Computed values

Hf4ZrN5 (C2/m, monoclinic) by PBEsol => density of electronic states g(E) within roughly 0.4 eV on either side of the Fermi level 0.306 states/eV per atom
HfTa3Se7O (Pmm2, orthorhombic) by PBE => density of electronic states g(E) within roughly 0.4 eV on either side of the Fermi level 0.427 states/eV per atom
Hf2Au (I4/mmm, tetragonal), with -0.75% equibiaxial strain applied parallel to (001) by PBEsol => density of electronic states g(E) within roughly 0.4 eV on either side of the Fermi level 0.482 states/eV per atom
PtCuSn2 (P-6m2, hexagonal), neutral V_{Cu}, 32-atom supercell by PBEsol => density of electronic states g(E) within roughly 0.4 eV on either side of the Fermi level 0.393 states/eV per atom
Nb3CN2 (P-6m2, hexagonal) by PBE => density of electronic states g(E) within roughly 0.4 eV on either side of the Fermi level 0.384 states/eV per atom
BaPbNb2O6 (P4/mmm, tetragonal) by PBE => density of electronic states g(E) within roughly 0.4 eV on either side of the Fermi level 0.294 states/eV per atom
HfTaSi (Amm2, orthorhombic), Y_{Hf} (next to 6 Si and 4 Ta), 25% Y doping by SCAN (remark: doubtful: the average over energy may be far from the value at the Fermi level itself, and can even change the other way) => density of electronic states g(E) within roughly 0.4 eV on either side of the Fermi level 0.638 states/eV per atom
hexagonal FeSe, Sb_{Se}, 1 out of 16 by PBE => density of electronic states g(E) within roughly 0.4 eV on either side of the Fermi level 1.114 states/eV per atom, spin polarisation in the vicinity of the Fermi level -43.35 %, net magnetic moment of the simulation cell (spin only) 36.73 μ_B, maximum atom-resolved spin moment 2.416 μ_B